DFT results

1. trigonal Zr3Pt2AuAl3 [#157], substitutional Fe impurity at the Pt site (Fe_Pt), 1 in 6: hybrid DFT (HSE06) near-Fermi-level density of states (DOS, window half-width ≈ 0.4 eV) 0.282 states/eV per atom